Simulation summary

CdPdF₆ (space group R-3), substitutional lithium on the cadmium site
functional: r2SCAN with HSE06 band edges
remark: further charges may be stable
emission bandwidth at 300 K for electron capture by a center of charge 0: 0.52 eV

Ga₂TeSe₂ (space group I4₁md), native selenium interstitial
functional: r2SCAN+rVV10 with HSE06 band edges
remark: further charges may be stable
luminescence band width at 300 K for capture of a hole by the defect with charge -2: 0.33 eV